Calculated properties

| compound | space group | method | magnetic moment per atom [μ_B/atom] |
|---|---|---|---|
| Mn2Ni3Pt3 | R-3m | DFT-r2SCAN | 1.32 |
| LaRhSn2 | Cmcm | DFT-r2SCAN | 0.00 |